First-principles data

the gas-phase electron-impact dissociative ionization e + WClBr2 → WBr2⁺ + Cl + 2e was studied in r²SCAN-D4//ωB97X-D3(BJ) (remark: not checked against measurements), where its reaction threshold energy from thermochemistry at 0 K equals 12.26 eV.